Computed values

orthorhombic As4In2Sr3 in No. 58, T = 600 K
functional: r²SCAN+rVV10
lattice thermal conductivity along the a axis: 0.77 W/m·K
b-axis lattice thermal conductivity: 0.88 W/m·K
LTC along the c-axis: 1.7 W/m·K

orthorhombic InS in No. 58, T = 600 K
functional: DFT-r2SCAN
lattice thermal conductivity along the a axis: 1.5 W/m·K
b-axis lattice thermal conductivity: 3.1 W/m·K
LTC along the c-axis: 4.1 W/m·K

hexagonal BMg2N3Zn in No. 194, T = 300 K
functional: DFT-r2SCAN
lattice thermal conductivity along the a axis: 39 W/m·K
b-axis lattice thermal conductivity: 39 W/m·K
LTC along the c-axis: 17 W/m·K

hexagonal Al3Ir in No. 194, T = 600 K
functional: DFT-r2SCAN
remark: metallic, and in good metals electrons carry most of the heat; by r2SCAN, their part is 28 W/(m K) at 300 K; the lattice part leaves out scattering by electrons, so may be too high
lattice thermal conductivity along the a axis: 2.6 W/m·K
b-axis lattice thermal conductivity: 2.6 W/m·K
LTC along the c-axis: 2.7 W/m·K